* A15 SnZr3 (No. 223): SevenNet-0 (machine-learned potential) formation energy -0.36 eV/atom